HSE06+rVV10 on r2SCAN+rVV10 geometries gives isolated Re atom on defective free-standing ML 1H-MoSe2 (one V_Se, upper Se sublayer) (adsorbed from above, 80-atom sheet supercell) a highest filled level relative to the vacuum (on the atom's side) of -5.62 eV and a lowest empty level relative to the vacuum (on the atom's side) of -3.82 eV. LAK on r2SCAN geometries predicts that an H atom (neighbours In at 1.91 Å (which has 5 O), In at 2.08 Å (5 O), In at 2.37 Å (5 O); nearest O at 2.55 and 2.64 Å; H at 2.30 Å) at an O vacancy holding two H (charge 0; as two H on metals; the missing O was bonded to 3 In and 1 Zn; nearest metals In at 2.1 Å, In at 2.1 Å, Zn at 2.3 Å, In at 2.5 Å and Zn at 2.9 Å) in amorphous oxide with a metal composition of In:Ga:Zn = 3:1:1 (remark: such values missed their lab check, which had only other elements; a learned potential made the glass) has a quadrupole coupling C_Q of ²H of 0.050 MHz and a field-gradient asymmetry η of 0.31.